DFT results

potassium nitrite (KNO2) (#14) by DFT-r2SCAN -> D_calc 2.01 g/cm3, decomposition energy ΔE_d (compound minus competing phases) 16 meV atom⁻¹, E_coh 3.81 eV per atom; vs expt.: KNO2 (phase not stated): density 1.915 g/cm³ (specific gravity)